{"compound": "strontium lanthanum niobium oxide (Sr₃LaNb₃O₁₂)", "space_group": "#146", "method": "r2SCAN", "largest longitudinal e [C/m²]": 1.11, "largest longitudinal d [pC/N]": 9.5, "largest shear d [pC/N]": 18.7, "size of hydrostatic d [pC/N]": 2.2, "largest longitudinal g [mV m/N]": 20.2, "largest thickness coupling k2 [%]": 1.2}
{"compound": "Mg2HgCdS4", "space_group": "I-42m", "method": "r2SCAN", "largest longitudinal e [C/m²]": 0.41, "largest longitudinal d [pC/N]": 7.6, "largest shear d [pC/N]": 13.3, "size of hydrostatic d [pC/N]": 0.0, "largest longitudinal g [mV m/N]": 86.6, "largest thickness coupling k2 [%]": 2.1}
{"compound": "C₂H₁₄Mn₂N₂O₁₀P₂", "space_group": "#1", "method": "r2SCAN+U+rVV10 and HSE06", "largest longitudinal e [C/m²]": 0.35, "largest longitudinal d [pC/N]": 10.4, "largest shear d [pC/N]": 16.4, "size of hydrostatic d [pC/N]": 6.0, "largest longitudinal g [mV m/N]": 150, "largest thickness coupling k2 [%]": 3.4}
{"compound": "CdIn₂SiAs₄", "space_group": "#121", "method": "r2SCAN+rVV10 and r2SCAN", "largest longitudinal e [C/m²]": 0.03, "largest longitudinal d [pC/N]": 0.4, "largest shear d [pC/N]": 1.9, "size of hydrostatic d [pC/N]": 0.0, "largest longitudinal g [mV m/N]": 2.7, "largest thickness coupling k2 [%]": 0.0}
{"compound": "BaV₃(BO₃)₄", "space_group": "#1", "method": "PBEsol+U", "largest longitudinal e [C/m²]": 1.01, "largest longitudinal d [pC/N]": 6.3, "largest shear d [pC/N]": 13.9, "size of hydrostatic d [pC/N]": 4.8, "largest longitudinal g [mV m/N]": 40.9, "largest thickness coupling k2 [%]": 3.1}
{"compound": "CuCoTeO₆", "space_group": "#7", "method": "r2SCAN+U and HSE06", "largest longitudinal e [C/m²]": 0.25, "largest longitudinal d [pC/N]": 1.6, "largest shear d [pC/N]": 2.8, "size of hydrostatic d [pC/N]": 0.6, "largest longitudinal g [mV m/N]": 13.7, "largest thickness coupling k2 [%]": 0.1}
{"compound": "RbAg₃Cd(CN)₆", "space_group": "#149", "method": "r2SCAN", "largest longitudinal e [C/m²]": 0.06, "size of hydrostatic d [pC/N]": 0.0, "largest thickness coupling k2 [%]": 0.4}
{"compound": "lanthanum aluminum vanadium sulfide (La₃AlVS₇)", "space_group": "#173", "method": "r2SCAN and HSE06", "largest longitudinal e [C/m²]": 1.40, "largest longitudinal d [pC/N]": 45.1, "largest shear d [pC/N]": 47.5, "size of hydrostatic d [pC/N]": 13.1, "largest longitudinal g [mV m/N]": 214, "largest thickness coupling k2 [%]": 17.2}
{"compound": "strontium gadolinium oxide (Sr₃Gd₄O₉)", "space_group": "#146", "method": "r2SCAN and HSE06", "largest longitudinal e [C/m²]": 0.65, "largest longitudinal d [pC/N]": 3.9, "largest shear d [pC/N]": 7.5, "size of hydrostatic d [pC/N]": 1.6, "largest longitudinal g [mV m/N]": 22.4, "largest thickness coupling k2 [%]": 1.0}
{"compound": "KH₂PO₃S", "space_group": "#8", "method": "r2SCAN", "largest longitudinal e [C/m²]": 0.53, "largest longitudinal d [pC/N]": 11.2, "largest shear d [pC/N]": 21.0, "size of hydrostatic d [pC/N]": 9.8, "largest longitudinal g [mV m/N]": 182, "largest thickness coupling k2 [%]": 7.6}
{"compound": "Zn4TeSe3", "space_group": "P-43m", "method": "r2SCAN+rVV10 and r2SCAN", "largest longitudinal e [C/m²]": 0.01, "largest longitudinal d [pC/N]": 0.1, "largest shear d [pC/N]": 0.2, "size of hydrostatic d [pC/N]": 0.0, "largest longitudinal g [mV m/N]": 1.2, "largest thickness coupling k2 [%]": 0.0}
{"compound": "Sc₃AsO₇", "space_group": "#20", "method": "r2SCAN", "largest longitudinal e [C/m²]": 0.29, "largest longitudinal d [pC/N]": 1.6, "largest shear d [pC/N]": 7.0, "size of hydrostatic d [pC/N]": 0.0, "largest longitudinal g [mV m/N]": 8.7, "largest thickness coupling k2 [%]": 0.1}